Calculated properties

r²SCAN gives a (120)-oriented surface of Ni$_{9}$CuO$_{10}$ (P$\bar{1}$) a r²SCAN ΔE$_{ads}$(H) of 0.01 eV.
r²SCAN+U predicts that molybdenum sesquioxide (Mo$_{2}$O$_{3}$) (R$\bar{3}$c) has a Debye velocity v$_{D}$ of 3.24 km/s, a fastest elastic wave speed in any crystal direction of 7.36 km/s, a lowest elastic wave velocity along any direction of 2.18 km/s, a characteristic acoustic impedance of the polycrystalline material of 42.7 MRayl and a Cahill minimum thermal conductivity κ$_{min}$ at 300 K of 1.10 W/m-K.
r²SCAN+rVV10 gives AlIn$_{2}$P$_{3}$ (I$\bar{4}$m2) a mean atomic volume of 23.6 Å³/atom.
r²SCAN gives Sr2PoTe (P4/nmm) a mean atomic volume of 39.0 Å³/atom.
r²SCAN predicts that a (100)-oriented surface of PdSi$_{64}$ (P$\bar{4}$3m) has an E$_{surf}$ of 1.48 J m-2.
r²SCAN+rVV10 predicts that Al$_{4}$In$_{12}$O$_{24}$F (R$\bar{3}$) (treated as non-magnetic) has an E$_{form}$ of -2.18 eV atom⁻¹.
As measured, PbSnO3 (phase not stated) has a density of 8.1 g/cm³. r²SCAN gives lead metastannate (PbSnO$_{3}$) (I4/m) a density of 7.29 g cm⁻³, an energy relative to the most stable decomposition products of 129 meV per atom and an atomization energy per atom of 4.43 eV atom⁻¹.
r²SCAN predicts that CaNi2SiP (P4/nmm) has a density of 5.02 g cm⁻³, an energy relative to the most stable decomposition products of 12 meV per atom, an atomization energy per atom of 4.71 eV atom⁻¹ and a N(E$_{F}$) of 0.53 per eV per atom.